- PbI2, nanosheet, bilayer, 180° twist, I on top of I: PBE+D3(BJ) CBM depth below vacuum 3.8 eV
- BiSbSe2Te, nanosheet: PBE+D3(BJ) CBM depth below vacuum 4.7 eV
- ScGaS3, nanosheet: HSE06 (remark: doubtful) CBM depth below vacuum 3.5 eV
- MoSeTe, nanosheet, two monolayers in the same orientation, tellurium above selenium: PBE+SOC (remark: doubtful) CBM depth below vacuum 4.7 eV
- Bi2Te3, sheet, two layers, turned 180°, Te over Bi: HSE06@PBE (remark: doubtful) CBM depth below vacuum 4.2 eV
- GaSe, sheet, two layers, turned 180°, Se over a hollow: LDA CBM depth below vacuum 4.4 eV
- InS, nanosheet, bilayer, 180° twist, S on top of S: revPBE CBM depth below vacuum 4.5 eV
- InGaTe2, nanosheet, bilayer, one layer rotated by 180°, Te directly above In: PBE+D3 (remark: doubtful) CBM depth below vacuum 4.3 eV
- GeBi2Te4, nanosheet: rev-vdW-DF2 CBM depth below vacuum 4.4 eV
- InGaSeTe, sheet, two layers, parallel, Se over Te: HSE06@PBE (remark: doubtful) CBM depth below vacuum 4.2 eV
- InGaSSe, nanosheet, bilayer, one layer rotated by 180°, Se directly above In: RPBE+D3 (remark: doubtful) CBM depth below vacuum 5.0 eV
- MoTe2, nanosheet, bilayer, 180° twist, Te on top of Te: PBE CBM depth below vacuum 3.7 eV